compound	system	theory	remark	result
calcium-doped HfO₂ in the polar Pca2_1 phase, Ca on 6.25% of cation sites with compensating V_O on 3.12% of O sites	film orientation (001), biaxial strain -2%, one Hf₃₀Ca₂O₆₂ SQS, switching path: uniform, via Pbcm, oxygen through the cation planes	DFT (r2SCAN)	not checked against measurements	ferroelectric switching barrier 143.8 meV per formula unit; energy of the switched state relative to the initial state, with the dopant sites unchanged 0.0 meV per formula unit; Psp (half the switching charge along c) 64.6 μC cm⁻²
Ga₂O₃ in the amorphous state	O atom (neighbours Ga at 1.81 Å (which has 4 O), Ga at 1.87 Å (5 O), Ga at 2.01 Å (5 O); 2.74 Å from the defect) at an O vacancy with one H 2.1 Å away (charge 0; as H on metal; the missing O was bonded to 2 Ga; the metals nearest to the vacant site are Ga at 1.2 Å, Ga at 2.2 Å, Ga at 3.2 Å, Ga at 3.5 Å and Ga at 3.5 Å)	LAK on r²SCAN geometries	not checked against measurements; a learned potential made the glass; this form is never the stable one in HSE06	contact hyperfine parameter for O-17 -34.0 MHz; oxygen-17 principal hyperfine parameter A of smallest magnitude -27.3 MHz; oxygen-17 principal hyperfine parameter A of intermediate magnitude -27.8 MHz; ¹⁷O hyperfine principal value (largest in magnitude) -47.0 MHz